Simulation summary

Task: estimate the DFT-HSE06 result for In2Ga5P6Sb in R3m (+0.75% biaxial strain in the (0001) plane).
Answer: mean atomic volume 23 Å^3/atom

Q: What does DFT-PBEsol give for Pb1 Pd5 Sn1 in P4/mmm (uniaxial [001] strain of -0.5%)?
A: The mean atomic volume is 17 Å^3/atom.

Task: estimate the r²SCAN+rVV10 result for Mo1 Te8 Ti2 V1 in Pmm2.
Answer: mean atomic volume 27 Å^3/atom

Q: What does r²SCAN+SOC give for Au5Pt in P-62m?
A: The mean atomic volume is 17 Å^3/atom.

Task: estimate the optPBE-vdW result for C2 Cr1 Mo2 N2 V1 in P-3m1.
Answer: mean atomic volume 10 Å^3/atom

Task: estimate the DFT-r2SCAN result for Ag2 Mg4 Pd1 in R-3m.
Answer: mean atomic volume 19 Å^3/atom

Task: estimate the DFT-PBEsol result for Hf5Zn in P4/mmm.
Answer: mean atomic volume 20 Å^3/atom

Task: estimate the DFT-r2SCAN result for FeCu2Al4 in R-3m (R-3m order with 50% unlike pairs).
Answer: mean atomic volume 14 Å^3/atom

Task: estimate the DFT-PBEsol result for CdSnO3 in R-3c (+1% biaxial strain in the (0001) plane).
Answer: mean atomic volume 13 Å^3/atom

Q: What does DFT-HSE06 give for Au3 Ba1 Si1 in P4/nmm?
A: The mean atomic volume is 23 Å^3/atom.

Task: estimate the SevenNet-0 (machine-learned potential) result for MoCu3S4 in P-43m.
Answer: mean atomic volume 20 Å^3/atom

Q: What does GAM give for Zr2CoIn8 in P4/mmm?
A: The mean atomic volume is 22 Å^3/atom.

Task: estimate the DFT-r2SCAN result for Co1 Ni3 Si4 V4 in Pmm2 (under an applied pressure of 8 GPa).
Answer: mean atomic volume 13 Å^3/atom

Task: estimate the DFT-HSE06 result for TiPt2Al5 in I4/mmm (+1.2% uniaxial strain along [100]).
Answer: mean atomic volume 15 Å^3/atom

Q: What does DFT-r2SCAN give for ordered Nb2In0.5Ga0.5C in P-6m2 (ε_biax = -1.6% in the (0001) plane)?
A: The mean atomic volume is 15 Å^3/atom.

Q: What does DFT-HSE06 give for Li1 Nb1 Ru2 in Fm-3m?
A: The mean atomic volume is 14 Å^3/atom.